[LAK on r2SCAN geometries] amorphous InGaZnO4 (cooled at 270 K/ps), O atom (bonded to 1 In and 2 Ga; to 1 In, 2 Ga and 1 Zn without the defect; 3.42 Å from the defect) at an O vacancy holding one H (charge +1; as H on metal; the missing O was bonded to 1 In, 1 Ga and 2 Zn; nearest metals Ga at 1.9 Å, In at 2.2 Å, Zn at 2.3 Å, Zn at 2.5 Å and Zn at 3.6 Å) (remark: such values missed their lab check; a learned potential made the glass; includes a lasting rearrangement of the glass): ¹⁷O quadrupolar coupling constant C_Q = 4.54 MHz
[LAK on r2SCAN geometries] amorphous In-Ga-Zn oxide (In:Ga:Zn = 1:3:2), O atom (bonded to 1 Ga and 2 Zn; 2.00 Å from the defect) at interstitial H (charge +1; as a hydroxyl; nearest metals Ga at 2.5 Å, In at 2.6 Å, Zn at 2.7 Å, Ga at 2.9 Å and Ga at 3.3 Å) (remark: such values missed their lab check; a learned potential made the glass): ¹⁷O quadrupolar coupling constant C_Q = 3.03 MHz
[DFT-r2SCAN] amorphous phase of In-Ga-Zn-O with 5:1:6 cation stoichiometry, O atom (bonded to 1 In and 3 Zn; 3.26 Å from the defect) at an O vacancy (charge +2; the missing O was bonded to 1 In and 3 Zn; nearest metals Zn at 2.0 Å, In at 2.3 Å, Zn at 2.4 Å, Zn at 2.5 Å and In at 3.6 Å) (remark: such values missed their lab check; a learned potential made the glass): ¹⁷O quadrupolar coupling constant C_Q = 2.48 MHz, electric field gradient asymmetry parameter = 0.30
[LAK on r2SCAN geometries] amorphous phase of In-Ga-Zn-O with 2:1:2 cation stoichiometry, O atom (bonded to 2 In, 1 Ga and 1 Zn; 4.00 Å from the defect) at interstitial H (charge +1; as a hydroxyl; nearest metals In at 2.6 Å, In at 2.7 Å, Zn at 2.7 Å, Zn at 2.8 Å and Zn at 3.0 Å) (remark: such values missed their lab check; a learned potential made the glass; the sign means little, as η is near 1): ¹⁷O quadrupolar coupling constant C_Q = 1.08 MHz
[HSE06 on r2SCAN geometries] amorphous phase of In-Ga-Zn-O with 2:1:3 cation stoichiometry, O atom (bonded to 1 In and 2 Zn; 3.74 Å from the defect) at an O vacancy holding one H (charge -1; as H on metal; the missing O was bonded to 1 In, 2 Ga and 1 Zn; nearest metals Ga at 1.3 Å, In at 1.7 Å, Zn at 2.7 Å, Ga at 3.1 Å and Zn at 3.3 Å) (remark: such values missed their lab check; a learned potential made the glass; metals trap two of the electrons, and in HSE06 such forms are almost never as stable as charge +1): ¹⁷O quadrupolar coupling constant C_Q = 4.88 MHz
[HSE06 on r2SCAN geometries] amorphous phase of In-Ga-Zn-O with 1:2:1 cation stoichiometry, O atom (bonded to 2 In, 1 Ga and 1 Zn; 3.28 Å from the defect) at an O vacancy (charge 0; the missing O was bonded to 1 In and 2 Ga; nearest metals Ga at 1.4 Å, In at 1.7 Å, Ga at 2.9 Å, Zn at 3.3 Å and Ga at 3.4 Å) (remark: such values missed their lab check; a learned potential made the glass): ¹⁷O quadrupolar coupling constant C_Q = -2.21 MHz
[r2SCAN with semicore states] amorphous phase of In-Ga-Zn-O with 1:1:2 cation stoichiometry, O atom (bonded to 3 In and 1 Zn at 1.96 to 2.30 Å), non-defective cell, melt-quench realization 5 (remark: such values missed their lab check; a learned potential made the glass): ¹⁷O quadrupolar coupling constant C_Q = -1.92 MHz
[r2SCAN with semicore states] amorphous Ga-Zn oxide (Ga:Zn = 1:2), O atom (bonded to 2 Ga and 2 Zn at 1.87 to 2.21 Å), defect-free, quenched sample 2 (remark: such values missed their lab check; a learned potential made the glass): ¹⁷O quadrupolar coupling constant C_Q = 1.55 MHz
[LAK on r2SCAN geometries] amorphous In-Ga mixed oxide with a molar In-to-Ga ratio of 3:1, O atom (of a hydroxyl; neighbours In at 2.14 Å (which has 6 O), In at 2.25 Å (6 O), In at 2.27 Å (6 O); H at 0.995 Å; 0.99 Å from the defect) at an O vacancy holding two H (charge +2; as one H on metal and a hydroxyl; the missing O was bonded to 1 In and 2 Ga; nearest metals In at 1.8 Å, Ga at 1.8 Å, Ga at 2.7 Å, Ga at 2.9 Å and Ga at 3.5 Å) (remark: such values missed their lab check; a learned potential made the glass): ¹⁷O quadrupolar coupling constant C_Q = -4.76 MHz, electric field gradient asymmetry parameter = 0.47
[DFT-r2SCAN] amorphous In-Ga-Zn oxide (In:Ga:Zn = 4:2:3), O atom (bonded to 1 In and 2 Ga at 1.82 to 2.20 Å), defect-free, quenched sample 3 (remark: such values missed their lab check; a learned potential made the glass): ¹⁷O quadrupolar coupling constant C_Q = 5.08 MHz, electric field gradient asymmetry parameter = 0.16
[r2SCAN with semicore states] amorphous In-Ga-Zn oxide (In:Ga:Zn = 1:4:1), O atom (bonded to 1 In and 2 Ga at 1.79 to 2.18 Å), defect-free, quenched sample 2 (remark: such values missed their lab check; a learned potential made the glass): ¹⁷O quadrupolar coupling constant C_Q = 5.01 MHz
[HSE06 on r2SCAN geometries] amorphous Ga-Zn oxide (Ga:Zn = 1:1), O atom (bonded to 1 Ga and 2 Zn; 3.45 Å from the defect) at an O vacancy (charge +2; the missing O was bonded to 1 Ga and 3 Zn; nearest metals Ga at 2.5 Å, Zn at 2.6 Å, Zn at 2.7 Å, Zn at 2.8 Å and Ga at 3.6 Å) (remark: such values missed their lab check; a learned potential made the glass; includes a lasting rearrangement of the glass; the sign means little, as η is near 1): ¹⁷O quadrupolar coupling constant C_Q = -4.01 MHz
[HSE06 on r2SCAN geometries] amorphous In-Zn mixed oxide with a molar In-to-Zn ratio of 5:1, O atom (neighbours Zn at 2.01 Å (which has 5 O), In at 2.17 Å (5 O), In at 2.23 Å (6 O), In at 2.31 Å (6 O); 3.99 Å from the defect) at interstitial H (charge -1; as H on metal; nearest metals In at 2.0 Å, In at 2.0 Å, In at 2.7 Å, In at 3.1 Å and In at 3.2 Å) (remark: such values missed their lab check; a learned potential made the glass; usually not the lowest form at this charge; includes a lasting rearrangement of the glass): ¹⁷O quadrupolar coupling constant C_Q = -2.79 MHz, electric field gradient asymmetry parameter = 0.82
[HSE06 on r2SCAN geometries] amorphous In-Zn mixed oxide with a molar In-to-Zn ratio of 1:3, O atom (bonded to 2 In and 2 Zn; 2.94 Å from the defect) at an O vacancy (charge +2; the missing O was bonded to 2 In and 2 Zn; nearest metals In at 2.2 Å, Zn at 2.5 Å, Zn at 2.5 Å, In at 2.7 Å and In at 3.2 Å) (remark: such values missed their lab check; a learned potential made the glass): ¹⁷O quadrupolar coupling constant C_Q = -3.34 MHz
[LAK on r2SCAN geometries] amorphous In-Ga-Zn oxide (In:Ga:Zn = 3:1:1), O atom (bonded to 4 In; 3.05 Å from the defect) at an O vacancy holding one H (charge +1; as H on metal; the missing O was bonded to 2 In and 1 Ga; nearest metals Ga at 1.6 Å, In at 2.2 Å, In at 2.6 Å, In at 3.2 Å and In at 3.6 Å) (remark: such values missed their lab check; a learned potential made the glass): ¹⁷O quadrupolar coupling constant C_Q = 2.08 MHz
[LAK on r2SCAN geometries] amorphous phase of In-Ga-Zn-O with 3:1:2 cation stoichiometry, O atom (bonded to 3 In and 1 Zn; 3.72 Å from the defect) at interstitial H (charge -1; as a hydroxyl; nearest metals Ga at 2.4 Å, In at 2.6 Å, In at 2.7 Å, Zn at 3.3 Å and In at 3.6 Å) (remark: such values missed their lab check; a learned potential made the glass; it may ionize in a larger cell; metals trap two of the electrons, and in HSE06 such forms are almost never as stable as charge +1): ¹⁷O quadrupolar coupling constant C_Q = 3.83 MHz